Calculated properties

| compound | case | method | remark | result |
|---|---|---|---|---|
| zinc-blende CSi | Ag at the C position, q = +3, defect density 1×10²⁰ cm⁻³, without phonon-carrier scattering | r2SCAN + T-matrix and Boltzmann transport | this method missed its lab check on dopants that give free carriers; the defect's scattering is probably a little low | κph at 300 K for a 20 nm phonon-boundary scattering length 29.0 W/m·K; κph at 300 K for a 100 nm phonon-boundary scattering length 64.3 W/m·K; κph at 300 K for a 1000 nm phonon-boundary scattering length 113 W/m·K |
| c-BN | O interstitial defect, q = +1, 1 unpaired spin, without phonon-carrier scattering | PBEsol (partly with r2SCAN force constants) + T-matrix and Boltzmann transport | the same calculation in r2SCAN missed its lab check on dopants that give free carriers; the defect's scattering is probably a little low; leaves out scattering by the defect's spin or reorientation; from a small supercell, whose images affect the defect strongly | κ_lat(300 K) at a defect concentration of 1×10¹⁷ cm⁻³ 867 W/m·K; lattice thermal conductivity at 300 K for a defect concentration of 1 × 10¹⁸ cm⁻³ 853 W/m·K; lattice thermal conductivity at 300 K for a defect concentration of 1 × 10¹⁹ cm⁻³ 749 W/m·K; lattice contribution to the thermal conductivity at 300 K with 1 × 10²⁰ defects per cm³ 451 W/m·K; phonon thermal conductivity at 300 K and a defect density of 1 × 10²¹ cm⁻³ 189 W/m·K |